crystal, space group, functional, result
SiOHF3, "Pc, No. 7", r2SCAN+rVV10, density 3.07 g/cm³; energy above competing phases 51 meV/atom; cohesive energy 4.85 eV/atom
MoTiZnO6, "R3, No. 146", r2SCAN meta-GGA, density 4.88 g/cm³; energy above competing phases 93 meV/atom; cohesive energy 5.54 eV/atom
OsTcWSc, "P4/nmm, No. 129", r2SCAN meta-GGA, energy of formation -0.30 eV per atom
HgZnSe4C4N4, "I-4, No. 82", r2SCAN meta-GGA, "electronic permittivity 3.62; lowest optical vibration at Γ 37 cm⁻¹; highest vibration at Γ, with the longitudinal shift 2212 cm⁻¹"